First-principles data

| formula | space group | case | functional | remark | surface energy σ [J m⁻²] |
|---|---|---|---|---|---|
| full-Heusler InCo2Fe | - | (1 1 0) surface, 8.3 Å film | MACE-MPA-0 (machine-learned potential) | - | 1.54 |
| YIrCoSi2 | I-4m2 | (100) surface, 4.0 Å film | PET-OMat-S (machine-learned potential) | - | 1.92 |
| AlGa3As4 | Cm, monoclinic | (0 1 0) surface, 4.1 Å film | SCAN | doubtful: it includes the strain energy of another functional's geometry | 0.56 |
| LiNaCl2 | P4/mmm, tetragonal | (1 1 0) surface, 13.4 Å film | DFT-PBEsol | - | 0.13 |